Simulation summary

- Ga2AlP2Sb in Imm2, No. 44: DFT-r2SCAN (remark: without LO-TO splitting) top zone-centre optical mode 409 1/cm
- α-Co: EAM (force field) (remark: without LO-TO splitting) top zone-centre optical mode 321 1/cm
- NaNO2 in Imm2, +1.6% uniaxial strain along [010]: DFT-PBEsol (remark: without LO-TO splitting) top zone-centre optical mode 1336 1/cm; vs lab value: unstrained NaNO2 (ferroelectric, Imm2): highest zone-centre phonon 1320 cm⁻¹ (298 K, A1 internal mode nu1, only TO modes listed)
- CsLiCrO4 in F-43m, No. 216: PBE+U (remark: without LO-TO splitting) top zone-centre optical mode 899 1/cm
- Y2ScAlN4 in R3m, No. 160: DFT-PBEsol (remark: without LO-TO splitting) top zone-centre optical mode 637 1/cm
- In2PSb in P-4m2, No. 115: DFT-PBEsol (remark: without LO-TO splitting) top zone-centre optical mode 275 1/cm
- PbGe2 in P3m1, No. 156: PET-OMAD-S (machine-learned potential) (remark: without LO-TO splitting) top zone-centre optical mode 265 1/cm
- NbNiAl2 in I-4m2, -1.5% biaxial strain in the (001) plane: DFT-PBEsol (remark: without LO-TO splitting) top zone-centre optical mode 394 1/cm
- δ1-MoN, uniaxially strained by +2% along [1-100]: PET-MAD-S 1.6 (machine-learned potential) (remark: without LO-TO splitting) top zone-centre optical mode 404 1/cm
- GaAlN2 in P3m1, No. 156, uniaxially strained by -1% along [1-100]: MACE-MPA-0 (machine-learned potential) (remark: without LO-TO splitting) top zone-centre optical mode 701 1/cm
- LiSbS2 in R-3m, No. 166, keeping the LiSbSe2 lattice: PET-MAD-S 1.6 (machine-learned potential) (remark: without LO-TO splitting) top zone-centre optical mode 251 1/cm
- CdCl2 in R-3m, No. 166, (0001)-plane biaxial strain: +2%, cell clamped out of plane: r2SCAN+D3(BJ)-ATM (remark: without LO-TO splitting) top zone-centre optical mode 221 1/cm
- InBN2 in P-4m2: PET-MAD-S 1.6 (machine-learned potential) (remark: without LO-TO splitting) top zone-centre optical mode 903 1/cm
- In4TeSe2S in P3m1: MACE-MPA-0+D3(BJ) (machine-learned potential) (remark: without LO-TO splitting) top zone-centre optical mode 251 1/cm
- AgCu3O2 in R-3m, No. 166: DFT-PBEsol (remark: without LO-TO splitting) top zone-centre optical mode 620 1/cm
- Al4SnO8 in C2/m, No. 12: SevenNet-0 (machine-learned potential) (remark: without LO-TO splitting) top zone-centre optical mode 787 1/cm